SnGeO4 (P21/c), +1% biaxial strain in the (001) plane, other dimensions held by DFT-PBEsol => ΔE vs. the undeformed cell 2.539 meV per atom, mean in-plane stress σ∥ (positive = tensile) 4.230 GPa
Al3P2As (P3m1), -1.2% biaxial strain in the (0001) plane by GFN1-xTB (tight binding) => ΔE vs. the undeformed cell 2.949 meV per atom, mean in-plane stress σ∥ (positive = tensile) -1.871 GPa
Sn8CuAu (C222, No. 21), +2% uniaxial strain along [100] by DFT-PBEsol => ΔE vs. the undeformed cell 1.829 meV per atom, uniaxial stress (+ tensile, − compressive) 1.324 GPa
In5PAs4 (I-4m2, No. 119), +3% uniaxial strain along [110] by PET-OMat-S (machine-learned potential) => ΔE vs. the undeformed cell 4.236 meV per atom, uniaxial stress (+ tensile, − compressive) 1.565 GPa
FePI (Pmn21), +1% uniaxial strain along [010] by DFT-PBEsol => ΔE vs. the undeformed cell 0.449 meV per atom, uniaxial stress (+ tensile, − compressive) 0.879 GPa
Mo2HfN3 (P63/mmc, No. 194), +1% biaxial strain in the (11-20) plane by PET-OMat-S (machine-learned potential) => ΔE vs. the undeformed cell 4.236 meV per atom, mean in-plane stress σ∥ (positive = tensile) 6.171 GPa
Ti2CaBaO6 (Amm2, No. 38), +2% biaxial strain in the (001) plane by rigid-ion Morse (force field) (remark: doubtful) => ΔE vs. the undeformed cell 10.18 meV per atom, mean in-plane stress σ∥ (positive = tensile) 6.518 GPa
NiCo3Si8 (Cmmm, No. 65), -1.6% biaxial strain in the (001) plane by GFN1-xTB (tight binding) => ΔE vs. the undeformed cell 4.852 meV per atom, mean in-plane stress σ∥ (positive = tensile) -3.840 GPa
GeSiO4 (Cmmm), +2.4% biaxial strain in the (001) plane, other dimensions held by DFT-PBEsol => ΔE vs. the undeformed cell 14.49 meV per atom, mean in-plane stress σ∥ (positive = tensile) 10.92 GPa
alpha-Si3N4 (P31c), -3% biaxial strain in the (0001) plane by DFT-PBE (remark: doubtful) => ΔE vs. the undeformed cell 29.08 meV per atom
InAlAsSb (Pmm2), +0.5% biaxial strain in the (001) plane by DFT-PBEsol => ΔE vs. the undeformed cell 0.337 meV per atom, mean in-plane stress σ∥ (positive = tensile) 0.370 GPa
Cd3MgSe4 (Amm2, No. 38), +1.5% uniaxial strain along [100] by MACE-MPA-0+D3(BJ) (machine-learned potential) => ΔE vs. the undeformed cell 0.682 meV per atom, uniaxial stress (+ tensile, − compressive) 0.515 GPa